Cl solute atom at the [001] symmetric tilt Σ5 (210) grain boundary in face-centred cubic Cu, substituting for Cu 0.9 Å from the boundary plane, one solute atom per 0.86 nm²; r2SCAN meta-GGA (remark: this method missed its lab check); segregation energy from a substitutional site in bulk Cu (negative if bound): -0.80 eV